Computed values

Compound & Space group & Case & Method & Remark & Result \\
\hline
In DB (neighbors: 2 P, 1 O) near the Al2O3/InP(001) interface (In-terminated InP) & - & 0.4 Å into the InP from interface 2, the lower cation-terminated (001) face of InP against Al2O3, total charge 0, reaction: In• + H2O → In-OH + H & HISS & one path at one site in one model; the released atom ends up bonded, not free; the products have a lower arrangement; not checked against measurements & reverse barrier 0.50 eV \\
Ti-substituted wurtzite GaN (cation-site fraction 12.5%) with compensating cation vacancies (cation-site fraction 4.17%) & - & fully relaxed, single Ga40Ti6N48 SQS, single domain & r2SCAN+rVV10 & not checked against measurements & elastic constant C11 317 GPa; elastic constant C12 130 GPa; elastic constant C13 101 GPa; elastic constant C33 320 GPa; elastic constant C44 83 GPa \\
SiC & P63mc & S on Si's site at the double Shockley stacking fault (6,2) on (0001), 4H polytype, Zhdanov numbers counted towards the Si face, charge 0, relative to its cubic site in the bulk & r2SCAN (VASP) & not checked against measurements; a lower structure may be missing & site energy (0.9 Å from the fault's middle towards the anion face, in cubic stacking) -0.133 eV; site energy (1.6 Å from the fault's middle towards the cation face, in cubic stacking) -0.140 eV; site energy (3.5 Å from the fault's middle towards the anion face, in cubic stacking) -0.087 eV; site energy (4.1 Å from the fault's middle towards the cation face, in cubic stacking) -0.145 eV; site energy (13.5 Å from the fault's middle towards the anion face, in hexagonal stacking) 0.024 eV \\
the second transition state in the aqueous cleavage of the Si-N bond of Si(OH)3-N(SiH3)2 (a cluster model of silicon nitride) by NH2O⁻ & - & 3 further explicit waters, etchant at 1 mol/L, associative path; at this point: Si-N breaks & ωB97M-V/SMD//B3LYP-D4 & - & Si-N Wiberg bond order (bond to the leaving group) 0.25; intrinsic atomic orbital charge on the central Si 1.86 e; intrinsic atomic orbital charge on the leaving N -1.35 e \\
2H-molybdenum disulfide & #194 & Ta in an interstitial position (Ta_i) & HSE & a lower state may be missing; spin-orbit coupling matters here, and is left out; less sure for a partly filled d or f shell; a charge may not be stable; this method missed its lab check & transition level above valence band (+3/+2) 0.15 eV; transition level below conduction band (+3/+2) 1.30 eV \\
tetragonal zirconia & - & Pd in an interstitial position (Pd_i) & HSE & a further charge may be stable; a lower state may be missing; this method missed its lab check & highest stable charge 4 e; lowest stable charge 0.00 e \\
GaN(000-1) surface with hydrogen adatoms & - & reaction GaCH3(g) + H* → GaH(CH3)* (insertion in a surface bond) at a surface N atom, 0.75 ML H coverage, 1.05 nm² surface cell & transition-state theory on HSE06-D3(BJ)//r2SCAN+rVV10 & not checked against measurements & log10 of the rate of crossing the barrier in s⁻¹ (from the gas at 1 Torr, per free site, 700 °C) 3.3; log10 of the rate of crossing the barrier in s⁻¹ (from the gas at 1 Torr, per free site, 900 °C) 3.2; log10 of the rate of crossing the barrier in s⁻¹ (from the gas at 1 Torr, per free site, 1100 °C) 3.1; log10 of the rate constant of crossing the barrier in s⁻¹ (from the adsorbed state, 700 °C) 7.3; log10 of the rate constant of crossing the barrier in s⁻¹ (from the adsorbed state, 900 °C) 8.3; log10 of the rate constant of crossing the barrier in s⁻¹ (from the adsorbed state, 1100 °C) 9.0 \\
monoclinic hafnium oxide & - & Fe in an interstitial position (Fe_i), defect charge -1, electron spin 1/2, point symmetry ~C1 & PBEsol on HSE06 geometries & - & net spin on all the Fe atoms 1.18 electrons; net spin on all the Hf atoms -0.19 electrons; net spin on all the O atoms 0.01 electrons \\
amorphous 5:1:3 indium-gallium-zinc oxide & - & O atom (bonded to 3 In and 1 Zn at 2.00 to 2.22 Å), melt-quench model no. 2, without defects & r²SCAN & such values missed their lab check; a learned potential made the glass; the sign means little, as η is near 1 & quadrupole coupling C_Q of ¹⁷O -2.31 MHz; field-gradient asymmetry η 0.92 \\
(111)-oriented polar orthorhombic Hf0.5Zr0.5O2 (space group Pca2_1) between short-circuited (0001)-oriented ruthenium electrodes & - & 6 cation planes thick, ordered alloy, hcp Ru strained to fit the film, abrupt single-domain model, polarization counted from cubic fluorite, with 1/2 F added for each outermost cation at its top interface, polarized toward the top interface, at the interface that the polarization points toward & r2SCAN+rVV10 & not checked against measurements; the film reconstructed here & greatest height of the film's O beyond its outermost cations 1.00 Å \\
Si(111) with a monolayer of H (one on each outermost Si atom) & - & etch step (*Si)SiH2(OH) + H(g) → *Si• + SiH3(OH)(g) (H• breaking the last Si-Si back bond), cell area 1.15 nm² & HSE06-D3(BJ)//r2SCAN+rVV10 & not checked against measurements; a state may be no true minimum & reaction energy (from the separated reactants to the adsorbed products, before desorption) -1.09 eV; desorption energy of the gaseous product 0.32 eV \\
all-amorphous HfO2-on-In2O3 stack & - & O atom (bonded to 3 Hf at 2.06 to 2.21 Å; 1.4 Å into the amorphous HfO2 from the interface) in a stack & PBEsol ΔSCF on HSE06 geometries & atoms' shifts narrowly missed their lab check; one small model of the interface; includes this model's interface dipole & core-level O 1s binding-energy shift (relative to the mean line inside the amorphous In2O3) 0.22 eV; initial-state part of the O 1s shift (relative to the mean line inside the amorphous In2O3) -0.17 eV; final-state (screening) part of the O 1s shift (relative to the mean line inside the amorphous In2O3) 0.39 eV \\
electron-induced heterolytic cleavage SbFCl → SbCl⁺ + F⁻ in the gas phase & - & - & PBE0-D3(BJ)//ωB97X-D3(BJ) & not checked against measurements & thermochemical threshold energy at 0 K 9.45 eV \\
gas-phase reaction NiCl2(PH3) → NiCl2 + PH3 & - & - & a collision-limit estimate on ωB97M(2)//PBE0-D3(BJ) & not checked against measurements; a ground state's spin is unsure & log10 of an upper bound on the high-pressure rate constant in s⁻¹ (200 °C) 6.2; log10 of an upper bound on the high-pressure rate constant in s⁻¹ (300 °C) 7.9; log10 of an upper bound on the high-pressure rate constant in s⁻¹ (400 °C) 9.0 \\
zinc-blende GeSi & #216 & Pt replacing Ge (PtGe), ordered host, 1×10²⁰ defects per cm³ in charge state 0 & r2SCAN + T-matrix and Boltzmann transport & this method missed its lab check; rough, as its electronic state depends on the k-points; the real, disordered material conducts heat much less well; rough, as an atom is too loosely held to be harmonic & mean phonon-defect scattering rate (0.5 THz) 45 ns⁻¹; mean phonon-defect scattering rate (1 THz) 81 ns⁻¹; mean phonon-defect scattering rate (1.5 THz) 40 ns⁻¹; mean phonon-defect scattering rate (2 THz) 79 ns⁻¹; mean phonon-defect scattering rate (3 THz) 95 ns⁻¹; mean phonon-defect scattering rate (4 THz) 81 ns⁻¹ \\
H-for-O substitution at the (010)-plane 180° ferroelectric domain wall in o-phase (Pca2_1) Hf0.5Zr0.5O2 & - & for a defect in the +1 charge state on the 4-fold oxygen site at (0.25, 0.25, 0.25) of the nonpolar parent cell, one per 53 Å² of wall, cation layers alternating along c, tetragonal distortion inverted, polar layers in registry, Pbca-like wall advancing as O moves through the cation plane & r2SCAN on r2SCAN+rVV10 geometries & not checked against measurements; uncorrected for its images' field, which can attract the wall & barrier for the wall to step through the defect (easier direction) 0.942 eV; barrier for the wall to step through the defect (harder direction) 0.968 eV; highest overall climb for the wall to pass the defect (easier direction) 0.991 eV; highest overall climb for the wall to pass the defect (harder direction) 0.997 eV \\
gallium antimonide (GaSb) & - & S replacing Sb (SSb), under the most favourable growth conditions for the dopant, Δμ_S = -1.13 eV and Δμ_Sb = 0 eV relative to the elemental phases & r2SCAN+rVV10 with HSE06 band edges & an unsure finite-size correction; not converged with the cell's size; not checked against measurements & formation energy with Fermi level at valence band top (charge 0) 1.47 eV \\
a-Si3N4 with an areal density of 4.3 per nm² for NH2 and 4.3 per nm² for NH & - & reaction N-H* + Ru(EtCp)2 → N-Ru(EtCp)* + EtCpH (Ru(EtCp)2 = bis(ethylcyclopentadienyl)ruthenium) at a full inhibitor layer of methanesulfonic acid (bound by MeSO3H + NH2* → CH3SO3* + NH3; 3.4 per nm²), less one molecule per cell,, surface cell area 1.16 nm² & r2SCAN+rVV10 & not checked against measurements; its edge-sharing tetrahedra may be unusually reactive; one patch of a glass that a learned potential made; the separated products may be too high; the slab has a lower form & reaction energy (from the separated reactants to the separated products) 2.38 eV \\
amorphous 1:3:2 indium-gallium-zinc oxide & - & nearest metal to an H on metal at an O vacancy holding two H (charge +2) & r2SCAN ΔSCF & not checked against measurements; a learned potential made the glass; without the cell's charged background, about 0.2 eV higher per unit of positive charge; some sites include a lasting rearrangement of the glass & core-level Ga 2p binding-energy shift (relative to its element's mean in the defect-free film, mean over 6 sites where that is Ga) 0.43 eV; core-level Ga 2p binding-energy shift (relative to its element's mean in the defect-free film, lowest of 6 sites where that is Ga) -0.19 eV; core-level Ga 2p binding-energy shift (relative to its element's mean in the defect-free film, highest of 6 sites where that is Ga) 0.83 eV \\
Y-substituted polar orthorhombic Hf0.5Zr0.5O2 with Y on 6.25% of cation sites and 1.56% of the O sites vacant to compensate it & - & unstressed, one Hf15Zr15Y2O63 SQS, uniform polarization inversion, SA-type oxygen displacement across the cation planes, Pbcm structure on the path & LDA & the same calculation in r2SCAN+rVV10 missed its lab check; real films switch at far lower fields & intrinsic coercive field from the path's steepest slope (forward) 18.1 MV/cm; intrinsic coercive field from the path's steepest slope (backward) 16.7 MV/cm \\
polar orthorhombic (Pca21) ZrO2 with Ce on 6.25% of the cation sites & - & ε = -2% (biaxial), (001) film, Zr30Ce2O64 SQS supercell, uniform P reversal, oxygen moving across the cation planes via a Pbcm structure & GGA-PBEsol & the same calculation in r2SCAN+rVV10 missed its lab check; real films switch at far lower fields & intrinsic coercive field from the path's steepest slope (forward) 16.2 MV/cm; intrinsic coercive field from the path's steepest slope (backward) 16.2 MV/cm \\
amorphous In-Ga-Zn oxide (In:Ga:Zn = 2:1:1) & - & O atom (bonded to 1 In, 1 Ga and 1 Zn; 2.80 Å from the defect) at an O vacancy holding one H (charge +1; as H on metal; the missing O was bonded to 3 In and 1 Ga; nearest metals In at 2.0 Å, Ga at 2.0 Å, In at 2.7 Å, In at 3.3 Å and Ga at 3.6 Å) & r²SCAN & not checked against measurements; a learned potential made the glass; without the cell's charged background, about 0.2 eV higher per unit of positive charge; with the core hole its sign may differ & initial-state O 1s binding-energy shift (relative to its element's mean in the defect-free film) -0.25 eV; initial-state O 1s binding-energy shift (relative to the same atom without the defect) 0.03 eV \\
gas-phase protolysis Rh(EtCp)(CO)2 + HI → RhI(CO)2 + EtCpH & - & EtCpH: 1-ethylcyclopentadiene & ωB97M-V//ωB97X-D3(BJ) & - & Eckart tunneling factor at the highest transition state (100 °C) 1.6; Eckart tunneling factor at the highest transition state (200 °C) 1.4; Eckart tunneling factor at the highest transition state (300 °C) 1.3; Eckart tunneling factor at the highest transition state (400 °C) 1.2 \\
nitrogen-on-oxygen substitutional defect in amorphous indium-gallium-zinc oxide (In:Ga:Zn molar ratio of 1:4:1) & - & O site, first coordination shell in the undefected structure: 2 Ga (1.82, 1.83 Å) + 1 Zn (2.02 Å) & HSE & a learned potential made the glass; not checked against measurements, and a related check on crystals missed; the RPA puts such levels lower in energy; one site in one model; includes a lasting rearrangement of the glass & transition level below conduction band (+1/-1) 0.91 eV \\
polar orthorhombic (Pca21) ZrO2 with In on 12.5% of the cation sites and Ta on 12.5% of the cation sites & - & stress-free, one quasi-random Zr24In4Ta4O64 cell, uniform polarization reversal with the polar and spacer layers swapping roles & r²SCAN & not checked against measurements; another path to the same state is lower & switching barrier 40.5 meV per formula unit \\
CH2CO* dissociation into CH2* and CO* on Mo(110) & - & - & rev-vdW-DF2 & not checked against measurements & reaction energy (each species adsorbed separately) -0.02 eV \\
amorphous InGaZnO4 (cooled at 270 K/ps) & - & O atom (bonded to 1 In and 2 Ga; 3.52 Å from the defect) at an O vacancy holding one H (charge -1; as H on metal; the missing O was bonded to 2 In and 1 Ga; nearest metals Zn at 1.5 Å, In at 1.9 Å, Zn at 2.1 Å, Zn at 2.6 Å and Ga at 3.0 Å) & r²SCAN & not checked against measurements; a learned potential made the glass; metals trap two of the electrons, and in HSE06 such forms are almost never as stable as charge +1; includes a lasting rearrangement of the glass; without the cell's charged background, about 0.2 eV higher per unit of positive charge; with the core hole its sign may differ & initial-state O 1s binding-energy shift (relative to its element's mean in the defect-free film) -0.49 eV; initial-state O 1s binding-energy shift (relative to the same atom without the defect) -0.11 eV \\
gaseous BCl(OiPr) & - & name: chloro(isopropoxo)boron & B2GP-PLYP-D3(BJ)//ωB97X-D3(BJ) & not checked against measurements & vertical ionization energy 8.08 eV; adiabatic ionization energy 6.20 eV; vertical electron affinity 0.31 eV; adiabatic electron affinity (the anion is in loosely held pieces) 1.09 eV; anion vertical detachment energy (the anion is in loosely held pieces) 4.31 eV \\
bare Ru(0001) & - & reaction Hf(MeCp)2Me(OMe) → C14H19HfO* + H* (by C-H scission; Hf(MeCp)2Me(OMe) = methoxo(methyl)bis(methylcyclopentadienyl)hafnium) at a full inhibitor layer of (dimethylamino)trimethylsilane (bound by SiMe3(NMe2) → SiC5H14N* + ½ H2; 1.9 per nm²), 1.57 nm² cell & rev-vdW-DF2//r2SCAN+rVV10 & not checked against measurements; an unconfirmed saddle; the inhibitors move aside, over an unknown barrier & transition-state energy (relative to the separated reactants) 0.41 eV; activation barrier (from the adsorbed state) 0.98 eV; shift of the transition-state energy by the inhibitor (inhibited less uninhibited surface, each at its best site) 2.14 eV \\
orthorhombic dimolybdenum carbide & - & crystal structure from r2SCAN, cell edges a, c, b in order of increasing length & r²SCAN & - & product ρλ of resistivity and mean free path (constant mean free path, along a) 9.60 ×10⁻¹⁶ Ω m²; product ρλ of resistivity and mean free path (constant mean free path, along b) 13.9 ×10⁻¹⁶ Ω m²; product ρλ of resistivity and mean free path (constant mean free path, along c) 9.42 ×10⁻¹⁶ Ω m²; product ρλ of resistivity and mean free path (constant mean free path, from the conductivity's mean over directions) 10.6 ×10⁻¹⁶ Ω m² \\
surface reaction MoCl4* + H* → MoCl3* + HCl* on the Si-terminated (112) surface of tetragonal MoSi2 & - & - & RPBE//rev-vdW-DF2 & this method puts whole depositions too far uphill & reaction energy (each species adsorbed separately) -0.55 eV \\
Mg + Nb system (two neutral atoms in free space) & - & vs. Ecm, classical scattering on the repulsive part of V(r), lowest state found & scalar-relativistic MP2 & not checked against measurements & momentum-transfer cross section (at 100 eV) 3.70 Å² \\